| crystal | space group | functional | result |
|---|---|---|---|
| Y₃NaF₁₀ | Fm3̄m | r2SCAN meta-GGA | mean Bader basin volume (Na) 11.2 Å³; mean Bader basin volume (Y) 11.6 Å³; mean Bader basin volume (F) 14.3 Å³ |
| Mg₃Si₂ | P4/mbm | r2SCAN meta-GGA | mean Bader basin volume (Mg) 7.2 Å³; mean Bader basin volume (Si) 36.7 Å³ |
| GaRu₂Sc | P4/mmm | r2SCAN meta-GGA | unscreened plasma energy of free electrons 5.94 eV; least unscreened plasma energy over polarisations 5.46 eV; lowest plasmon 14.61 eV; sunlight absorbed by an opaque piece 43 %; daylight through a 10 nm film 31 %; width of hyperbolic range 0.00 eV |
| PaScMnO₆ | P312 | r2SCAN+U | electron mass (in the ab plane) 11 m_e |
| SbS₂ | P2₁ | r2SCAN+rVV10 | elastic constant (C46) 0.3 GPa |
| UReB4 | Cmmm | r2SCAN meta-GGA | states at the Fermi level 0.33 per eV per atom |
| Sc4PdPt2Ag | R-3m | r2SCAN meta-GGA | shear modulus 40.2 GPa; Young's modulus 109 GPa; Poisson ratio 0.36; density 8.96 g/cm³; hydrostatic bulk modulus 128 GPa; universal anisotropy index 0.22 |
| InAgLa₂ | P4/mmm | r2SCAN meta-GGA | net moment 0.11 μB per atom |
| Bi₂Ca | I4₁/amd | r2SCAN+rVV10 | bulk modulus 43 GPa |
| ZnNi₃Ca₂ | P6₃/mmc | r2SCAN meta-GGA | elastic constant (C11) 136 GPa; elastic constant (C12) 59.3 GPa; elastic constant (C13) 59.1 GPa; elastic constant (C33) 147 GPa; elastic constant (C44) 26.3 GPa |
| YbYV2O8 | I-4m2 | r2SCAN meta-GGA | energy of formation -3.18 eV per atom |
| Sn₂AuAg₂ | P1̄ | r2SCAN meta-GGA | states at Fermi level with spin-orbit coupling 0.32 per eV per atom |
| AuCu₂Cs₂I₆ | C2/m | r2SCAN+rVV10 | electron density of states mass 3.4 m_e; effective density of conduction states at 300 K 1.6e+20 per cm³; distance to the next conduction band of its spin 1.59 eV; hole mass 2.5 m_e; hole density of states mass 4.4 m_e; effective density of valence states at 300 K 2.3e+20 per cm³ |
| CsCaScBr6 | P312 | HSE06 hybrid DFT | theoretical band gap 4.93 eV |
| RuNiZr₂Sb₂ | I4̄2d | r2SCAN meta-GGA | electron density of states mass 1.2 m_e; effective density of conduction states at 300 K 3.5e+19 per cm³; distance to the next conduction band 0.00 eV; hole mass 0.75 m_e; hole density of states mass 0.69 m_e; effective density of valence states at 300 K 1.4e+19 per cm³ |
| Sn₂Ga₆Zn | C2/m | r2SCAN meta-GGA | nearest neighbours (Zn–Ga) 2.57 Å; nearest neighbours (Ga–Sn) 2.84 Å |
| La2ScIn2 | C2/m | r2SCAN meta-GGA | states at the Fermi level per eV per atom of its element (La 5d) 0.75; states at the Fermi level per eV per atom of its element (La 4f) 0.070; states at the Fermi level per eV per atom of its element (Sc 3d) 0.65; states at the Fermi level per eV per atom of its element (In 5s) 0.017; states at the Fermi level per eV per atom of its element (In 5p) 0.45 |
| Zn₂Li₈Ge₃ | R3̄c | r2SCAN meta-GGA | energy of formation -0.38 eV per atom |
| La₂Ge₅ | Cmmm | r2SCAN meta-GGA | reflectance (450 nm) 53 %; reflectance (550 nm) 54 %; reflectance (633 nm) 55 %; reflectance (650 nm) 55 % |
| B₈O | P2₁/m | r2SCAN meta-GGA | mean Bader charge (B) 0.21 e; mean Bader charge (O) -1.67 e |
| BiLa₄AsS₂ | P2/m | r2SCAN+rVV10 | states at Fermi level with spin-orbit coupling 0.41 per eV per atom |
| C₇H₆ClNO₃S | P2₁/c | r2SCAN+rVV10 | field gradient Vzz (N) -2.39 ×10²¹ V/m²; field gradient's asymmetry (N) 0.19; quadrupole coupling size (N) 1.18 MHz; highest NQR line (N) 0.940 MHz; field gradient Vzz (S) -18.1 ×10²¹ V/m²; field gradient's asymmetry (S) 0.21 |
| IrCaF₆ | C2/m | r2SCAN shifted to the HSE06 gap | refractive index at long wavelengths 1.52; electronic permittivity 2.32; refractive index at 589 nm 1.56; birefringence at long wavelengths 0.040; birefringence at 589 nm 0.073; onset of direct absorption at 1 per μm 2.23 eV |
| Tl3BSe3 | P21/m | r2SCAN+rVV10 | mean Bader basin volume (Tl) 30.1 Å³; mean Bader basin volume (B) 7.5 Å³; mean Bader basin volume (Se) 30.7 Å³ |